compound & space group & method & result \\
\hline
PdMnTeO6 & P-31c, #163 & r2SCAN+U & Vzz at the Mn nucleus -0.94 ×10²¹ V/m²; electric field gradient asymmetry η at the manganese nucleus 0.04; magnitude of the Mn quadrupole coupling constant 7.51 MHz; highest Mn NQR frequency 2.25 MHz; Vzz at the Te nucleus 5.44 ×10²¹ V/m²; electric field gradient asymmetry η at the tellurium nucleus 0.02 \\
AgSeO4 & Pnma, #62 & r2SCAN meta-GGA & Vzz at the Ag nucleus -13.2 ×10²¹ V/m²; electric field gradient asymmetry η at the silver nucleus 0.14; Vzz at the Se nucleus -6.20 ×10²¹ V/m²; electric field gradient asymmetry η at the selenium nucleus 0.53 \\